Simulation summary

[MS2] YCo2P2 (P-3m1), neutral Co vacancy, 30-atom cell, from the pure elements (remark: doubtful: it includes the strain energy of another functional's geometry): formation energy = 1.43 eV
[DFT-r2SCAN] TiMoCo6 (P4/mmm), neutral antisite Mo on the Ti sublattice, 32-atom supercell, referenced to the pure elements: formation energy = 1.19 eV
[MACE-MPA-0 (machine-learned potential)] Hf8Al2C3N3 (P-3m1), neutral Hf vacancy (next to 3 C), 48-atom cell, from the pure elements: formation energy = 4.65 eV
[DFT-r2SCAN] ordered Sc0.125In0.375Al0.5N (C2), neutral In-site vacancy (site 1 of 2), 32-atom supercell, referenced to the pure elements (remark: doubtful: the cell, or its vacuum, may be too small for this result): formation energy = 5.49 eV
[PET-MAD-S 1.6 (machine-learned potential)] CaAl2S2Se2 (Cccm), neutral S-on-Se antisite, 56-atom cell, from the pure elements: formation energy = -0.41 eV
[DFT-r2SCAN] V11Fe (C2/m), neutral V vacancy (site 4 of 5), 24-atom cell, Fe-rich: formation energy = 3.25 eV
[optB86b-vdW] ordered GeHf0.5Ti0.5O3 (R3m), neutral O-site vacancy (site 1 of 2), 40-atom supercell, referenced to the pure elements (remark: doubtful: it includes the strain energy of another functional's geometry): formation energy = 5.30 eV
[SOGGA] Ba2Pd6GaAs (R-3m), neutral native Ga interstitial, 30-atom supercell, referenced to the pure elements (remark: doubtful: it includes the strain energy of another functional's geometry): formation energy = -0.05 eV
[OFR2] Ta2W3Mo2 (C2/m), neutral antisite Ta on the W sublattice (14-fold site), 28-atom supercell, referenced to the pure elements (remark: doubtful: it includes the strain energy of another functional's geometry): formation energy = -0.19 eV
[DFT-r2SCAN] In2AlAs3 (P-3m1), neutral As-site vacancy (next to 6 In), 24-atom supercell, referenced to the pure elements: formation energy = 0.34 eV
[MACE-MPA-0+D3(BJ) (machine-learned potential)] LaAsS (Pnma), neutral antisite As on the S sublattice, 48-atom supercell, referenced to the pure elements: formation energy = 2.55 eV
[DFT-PBEsol] YGaO3 (C2/c), neutral O vacancy (site 1 of 3), 40-atom cell, from the pure elements: formation energy = 5.00 eV
[SevenNet-0 (machine-learned potential)] Sr3SeF3 (R-3), neutral F-site vacancy, 28-atom supercell, referenced to the pure elements: formation energy = 6.56 eV
[PET-MAD-S 1.6 (machine-learned potential)] ordered Ga0.8Al0.2As0.6Sb0.4 (Cm), neutral As-site vacancy (next to 1 Al and 3 Ga), 30-atom supercell, referenced to the pure elements: formation energy = 3.71 eV
[DFT-PBEsol] HfV6Ga6 (Immm), neutral Ga-site vacancy (7-fold site), 26-atom supercell, referenced to the pure elements (remark: doubtful: it relaxed to a cell whose proportions differ from the given one's by over 8%): formation energy = 2.61 eV
[AM05] Si11C (P-4m2), neutral Si vacancy (site 5 of 6), 48-atom cell, Si-rich (remark: doubtful: it includes the strain energy of another functional's geometry): formation energy = 3.06 eV
[r2SCAN+SOC] YPd3Al2 (P6_3/mmc), neutral C at an interstitial site, 36-atom supercell, referenced to the pure elements (remark: doubtful: it includes the strain energy of another functional's geometry): formation energy = 1.74 eV
[DFT-r2SCAN] LiCa2NSe (P4/mmm), neutral Xe at an interstitial site, 40-atom supercell, referenced to the pure elements (remark: doubtful: it includes the strain energy of another functional's geometry): formation energy = 6.61 eV
[DFT-r2SCAN] Hf5TaC2 (P3m1), neutral C-site vacancy (next to 6 Hf), 32-atom supercell, referenced to the pure elements: formation energy = 2.60 eV
[DFT-PBEsol] Ga4Al4N5As3 (Cm), neutral Al-site vacancy (next to 2 N), 32-atom supercell, referenced to the pure elements: formation energy = 2.16 eV
[DFT (LDA)] K2Sb2SeTe3 (P1), neutral Sb vacancy (site 1 of 2), 32-atom cell, from the pure elements: formation energy = 1.81 eV
[DFT-HSE06] TiW2Mo4Al (R-3m), neutral antisite W on the Ti sublattice, 32-atom supercell, referenced to the pure elements (remark: doubtful: it includes the strain energy of another functional's geometry): formation energy = -0.01 eV
[SevenNet-0 (machine-learned potential)] In6P3As2Sb (P1), neutral antisite Sb on the P sublattice (site 3 of 3), 36-atom supercell, referenced to the pure elements: formation energy = 0.26 eV
[DFT-r2SCAN] Ca2InBi5 (I4/mmm), neutral antisite Ca on the In sublattice, 32-atom supercell, referenced to the pure elements: formation energy = -1.37 eV